Computed values

When RbCaAl3Si5O16 (P3, No. 143) is calculated with r2SCAN+rVV10, the density is 2.79 g/cm³, the energy above competing phases is 48 meV/atom and the cohesive energy is 6.37 eV/atom. When CsThSbTe (R3m, No. 160) is calculated with r2SCAN+rVV10, the net magnetic moment is 0.00 μB per atom. We ran hybrid DFT (HSE06) on ZnSc2GeS6 (P2_1/c, No. 14) and found that its theoretical least direct gap is 2.79 eV and its theoretical band gap with spin-orbit coupling is 2.77 eV. When Pt3GaGe5 (Pmn2_1, No. 31) is calculated with DFT (r2SCAN), the net magnetic moment is 0.00 μB per atom. We ran DFT (r2SCAN) on the (010) surface of Ta2C (Pbcn) and found that its surface energy is 3.56 J/m². When Zr11TiGe2N4Te2 (Pmm2, No. 25) is calculated with DFT (r2SCAN), the mean surface energy of the equilibrium shape is 1.38 J/m², the share of the equilibrium shape on its main form of face is 31 %, the flatness of the equilibrium shape is 1.6, the elongation of the equilibrium shape is 1.23, the sphericity of the equilibrium shape is 0.89 and the formation energy of a 5 nm particle is -1.040 eV per atom. We ran hybrid DFT (HSE06) on Ra2CdO3 (Cmc2_1, No. 36) and found that its theoretical band gap is 2.20 eV. When Ti2Co2GeTe (P-4m2, No. 115) is calculated with DFT (r2SCAN), the electronic permittivity by r2SCAN is 18.70. We ran r2SCAN+U on CeCoO4 (I4_1/a, No. 88) and found that its bulk modulus is 165 GPa. When a (0001)-oriented surface of Ta9Pt2C8 (R-3m, No. 166) is calculated with DFT (r2SCAN), the work function is 4.33 eV. We ran r2SCAN+rVV10 on NpB6O12 (R-3, No. 148) (remark: the magnetic order is undecided) and found that its largest atomic moment is 1.01 μB, its magnetisation is 0.06 T and its lead of parallel spins over the best other order is 0.0 meV per magnetic atom. When Ni3CoO6 (P-1, No. 2) is calculated with DFT (r2SCAN), the volume is 8.8 Å³ per atom. When a neutral Te vacancy in Ca7Cd4Sb4Te5 (R-3m) is calculated with r2SCAN+rVV10, the change of the net moment by a vacancy is 0.00 μB. When Sr4Se3S (Pm-3m) is calculated with r2SCAN+rVV10, the density is 4.34 g/cm³, the energy above competing phases is 10 meV/atom and the cohesive energy is 4.77 eV/atom. When Ga2GeTe2 (P-3m1, No. 164) is calculated with hybrid DFT (HSE06), the theoretical band gap is 0.86 eV. We ran hybrid DFT (HSE06) on Sr2ZrSnSi2O10 (P-1, No. 2) and found that its volume is 13.2 Å³ per atom.